{"formula": "FeAuSb4 (010)", "sg": "P2_1/c, #14", "case": "thickness t = 6.4 Å", "xc": "GGA-PBEsol", "mean density of states in a window of roughly ±0.2 eV centred on EF [states/eV per atom]": 0.744, "spin polarization near the Fermi level [%]": -24.47, "highest spin magnetic moment among all atomic sites [Bohr magnetons]": 0.499}